Calculated properties

formula; system; method; remark; quadrupole coupling C_Q of ¹⁷O [MHz]
a-InGaZnO4 (cooling rate 3 K/ps); "O atom (bonded to 1 Ga and 3 Zn; 3.21 Å from the defect) at an O vacancy (charge 0; the missing O was bonded to 1 In, 1 Ga and 2 Zn; nearest metals In at 1.5 Å, Ga at 1.8 Å, Zn at 2.2 Å, Zn at 2.7 Å and Ga at 3.5 Å)"; HSE06 on r2SCAN geometries; "such values missed their lab check; a learned potential made the glass; includes a lasting rearrangement of the glass"; -2.85